Q: What does DFT-HSE06 give for tetragonal ScGaAlN3 (space group I4mm)?
A: The formation energy is -1.1 eV per atom.

Task: estimate the PBEsol+DMFT result for Nb4VCrC2N4 (space group Cm).
Answer: largest lasting moment of a d shell in the paramagnet 0.201 μB, largest instantaneous moment of a d shell 1.867 μB and mass enhancement of the quasiparticles 1.183

Task: estimate the SOGGA result for orthorhombic Ti2Cr (space group Cmcm).
Answer: volume 14 Å³ per atom

Q: What does optB88-vdW give for trigonal ZrSSe (space group P-3m1)?
A: The theoretical smallest direct gap is 1.237 eV.

Task: estimate the MACE-MPA-0 (machine-learned potential) result for trigonal Co2Al2Si (space group P-3m1) (uniaxially strained by -2% along [0001]) (remark: without LO-TO splitting).
Answer: highest zone-center phonon frequency 374 cm⁻¹

Q: What does DFT-PBEsol give for tetragonal HfNbCu2Si4 (space group P4mm)?
A: The resistivity at 300 K is 20 μΩ cm.

Task: estimate the DFT-r2SCAN result for trigonal ordered In0.25Ga0.25Al0.5P (space group P3m1).
Answer: lowest optical phonon at the zone centre (negative if imaginary) 56.86 cm⁻¹, mean lattice thermal conductivity at 300 K 38.50 W/(m K), lattice thermal conductivity across the c axis at 300 K 46.31 W/(m K), lattice thermal conductivity along the c axis at 300 K 22.88 W/(m K) and mean lattice thermal conductivity at 300 K with a single isotope of each element 39.06 W/(m K)

Task: estimate the DFT-HSE06 result for Y2IrPdC (space group P4/mmm).
Answer: theoretical band gap 0.0 eV

Task: estimate the DFT-r2SCAN result for orthorhombic SrSnO3 (strontium tin oxide) (space group Imma).
Answer: lattice constant a 5.717 Å, lattice constant b 8.050 Å, lattice constant c 5.763 Å, density 6.368 g/cm³, mean distance to the nearest neighbour 2.145 Å and shortest distance from Sr to its first shell of neighbours 2.502 Å
When SrSnO3 (perovskite, Pnma) is measured, the density is 6.434 g/cm³ (from unit-cell volume).

Q: What does BLYP give for Si4GeSn3 (space group P-43m)?
A: The volume is 28 Å³ per atom.

Task: estimate the r2SCAN+D3(BJ) result for tetragonal ordered Na0.5Li0.5InO2 (space group I-4).
Answer: formation energy -1.8 eV per atom

Task: estimate the DFT-HSE06 result for trigonal InGa5As6 (space group P31m) (uniaxially strained by +3% along [11-20]).
Answer: theoretical band gap 0.8 eV

Task: estimate the MS-PBEl result for monoclinic BaSe3 (barium triselenide) (space group Pc) (remark: doubtful: it relaxed to a cell whose proportions differ from the given one's by over 8%).
Answer: mean electron effective mass 0.65 electron masses

Task: estimate the PET-MAD-S 1.6 (machine-learned potential) result for orthorhombic ordered Ga0.25Al0.75As0.75Sb0.25 (space group Pmm2).
Answer: volume 24 Å³ per atom

Task: estimate the DFT (LDA) result for tetragonal PdNiCu4 (space group P4/mmm).
Answer: volume 11 Å³ per atom

Task: estimate the LDA (VWN) result for rhombohedral Sc2OS (space group R-3m).
Answer: density of states within about 0.2 eV of the Fermi level 0.237 states/eV per atom and mean Fermi velocity 2.849 10⁵ m/s